Calculated properties

Calculations on the (010) facet of monoclinic Ni₆CoFe₃ [P2₁/m] (slab: large) with learned potential, on a structure that it relaxed and DFT didn't yield a F adsorption energy from a machine-learned potential (geometry optimized with that potential, not DFT) of -0.709 eV.
Calculations on the (0001) surface of Ti6GaGe [P-6m2] (slab: large) with learned potential, on a structure that it relaxed and DFT didn't yield a F adsorption energy from a machine-learned potential (geometry optimized with that potential, not DFT) of -2.80 eV.
Calculations on the (110) surface of Ti5Cu3 [P4/mmm] (slab: large) with learned potential, on a structure that it relaxed and DFT didn't yield a F adsorption energy from a machine-learned potential (geometry optimized with that potential, not DFT) of -2.48 eV.
Calculations on the (191) facet of orthorhombic Ga₁₃Nb₅ [Cmmm] (slab: large) with learned potential, on a structure that it relaxed and DFT didn't yield a F adsorption energy from a machine-learned potential (geometry optimized with that potential, not DFT) of -1.249 eV.
Calculations on the (110) surface of Ti5Te4 [I4/m] (slab: large) with learned potential, on a structure that it relaxed and DFT didn't yield a F adsorption energy from a machine-learned potential (geometry optimized with that potential, not DFT) of -1.428 eV.